When the (131) surface of HfVIr (Cmcm) is calculated with DFT (r2SCAN), the surface energy is 2.74 J/m².

When CuGaSeS (I2_12_12_1) is calculated with an optimally tuned hybrid (PBE-based, with a spin-orbit correction), the theoretical excess of the least direct gap over the band gap, by the optimally tuned hybrid is 0.00 eV.

We ran r2SCAN+rVV10 on BiSb3Te3 (R-3m) and found that its formation energy is -0.14 eV per atom.

When SnTaO3 (C2) is calculated with DFT (r2SCAN), the shear modulus is 37 GPa and the Young's modulus is 95 GPa.

We ran DFT (r2SCAN) on the (210) surface of rutile-type tantalum dioxide and found that its surface energy is 1.44 J/m².

We ran r2SCAN+rVV10 on cubic perovskite BaMoO3 (Pm-3m) and found that its net magnetic moment is 0.00 μB per atom.

When the (40-1) surface of Pd5Au7 (C2/m) is calculated with RPBE, the surface energy is 0.86 J/m².

We ran DFT (r2SCAN) on the (001) surface of Zr4PtGa (P4/mcc) and found that its surface energy is 1.87 J/m².

We ran hybrid DFT (HSE06) on Ga2SiSe (I-42d) and found that its theoretical band gap is 1.74 eV.

When the (211) surface of C15 ScAl2 (Fd-3m) is calculated with r2SCAN+rVV10, the work function is 3.94 eV.

We ran DFT (r2SCAN) on Cu63Sn (Fm-3m) and found that its density is 9.21 g/cm³, its energy above competing phases is 9 meV/atom, its cohesive energy is 3.88 eV/atom and its states at Fermi level is 0.30 per eV per atom.

When Ca2AgAu2 (Immm) is calculated with DFT (r2SCAN), the formation energy is -0.67 eV per atom.

When Ca5ZnO6 (C2/m) is calculated with the Bethe-Salpeter equation (on r2SCAN's bands), the binding energy of the lowest singlet exciton by the Bethe-Salpeter equation is 0.384 eV and the separation of the lowest singlet from the first that isn't dark is 0.000 meV.

When the (010) surface of Ti2ZnN (Cmcm) is calculated with RPBE (remark: on (010), nearest to Ti and Zn), the barrier to splitting gaseous H2 in RPBE is 0.40 eV and the transition-state energy for splitting H2 in RPBE is 0.40 eV.

When KNi2In9 (P6/mmm) is calculated with r2SCAN+rVV10, the shear modulus is 26 GPa and the Young's modulus is 68 GPa.

We ran DFT (r2SCAN) on CaIrSn (Pnma) and found that its formation energy is -0.64 eV per atom.

When Gd2BeSi3 (Fmmm) is calculated with DFT (r2SCAN), the formation energy is -0.70 eV per atom.

We ran DFT (r2SCAN) on Ag4CuIr3(SO4)8 (P-1) and found that its density is 5.07 g/cm³, its energy above competing phases is 3 meV/atom, its cohesive energy is 4.25 eV/atom and its states at Fermi level is 0.18 per eV per atom.

When the (11-20) surface of C14 ZrOs2 is calculated with DFT (r2SCAN), the work function is 4.49 eV.

When Ca2PtRhO6 (P2_1/c) is calculated with DFT (r2SCAN), the volume is 11.4 Å³ per atom.

When Cu on Hg's site in cinnabar-type HgSe (P3221) is calculated with the study of a defect (r2SCAN+rVV10, against HSE06's band edges, with one trapped carrier's self-interaction removed), the defect's formation energy in mid-gap, under the growth that favours it is 0.59 eV.

We ran DFT (r2SCAN) on the (20-21) surface of TbNi3Cu2 (P6/mmm) (no spin) and found that its work function is 4.03 eV.

We ran DFT (r2SCAN) on Os5Pt (Cmmm) and found that its net magnetic moment is 0.00 μB per atom.

We ran DFT (r2SCAN) on Pd4Pt3 (C2/m) and found that its formation energy is 0.04 eV per atom.